crystal; symmetry; case; theory; remark; result
NiRh₂YSi₂; Imma, #74; V_Y (q = 0), calculated in a cell of 36 atoms; SOGGA; -; density of states within about 0.4 eV of the Fermi level 0.373 states/eV per atom
RhIr₆V; P4/mmm, #123; Hᵢ (q = 0), calculated in a cell of 32 atoms; r²SCAN+SOC; -; density of states within about 0.4 eV of the Fermi level 0.850 states/eV per atom
AuSnSb; P213; -; DFT-LDA; -; density of states within about 0.4 eV of the Fermi level 0.433 states/eV per atom
MgLa₂CBi; P4/mmm, #123; -; DFT-LDA; -; density of states within about 0.4 eV of the Fermi level 0.440 states/eV per atom
Ba6Pt2Au; P-31m; -; DFT (PBEsol); -; density of states within about 0.4 eV of the Fermi level 0.650 states/eV per atom
Al₃Cu₈Ru; P3m1, #156; Ru_Cu (q = 0) (site 1 of 8), calculated in a cell of 36 atoms; HSEsol; -; density of states within about 0.4 eV of the Fermi level 0.289 states/eV per atom
Ga₂PdIrLa; P4/nmm, #129; V_Pd (q = 0), calculated in a cell of 30 atoms; DFT (PBEsol); -; density of states within about 0.4 eV of the Fermi level 0.674 states/eV per atom
Fe₈Mo₃Sc; P3m1, #156; Ti_Mo (next to 12 Fe and 4 Mo), 1/9 substitution; DFT (PBEsol); doubtful; "density of states within about 0.4 eV of the Fermi level 1.290 states/eV per atom; spin polarisation near the Fermi level 1.87 %; net spin moment of the cell 6.092 μB; largest spin moment on one atom 1.087 μB"